Q: What does Hartree-Fock give for B2AsP (space group Pmc21) (remark: doubtful: it includes the strain energy of another functional's geometry)?
A: The mixing energy relative to BP and BAs in the P63mc structure is 10.46 meV atom⁻¹.